Computed values

Interstitial Au in rhombohedral YOF (R-3m) was studied in DD-RSH-CAM (remark: this charge state isn't settled), where its minimum Au–O interatomic distance in charge state +5 equals 2.01 angstrom, its minimum Au–O interatomic distance in charge state +3 equals 2.00 angstrom and its minimum Au–O interatomic distance in charge state +1 equals 2.06 angstrom.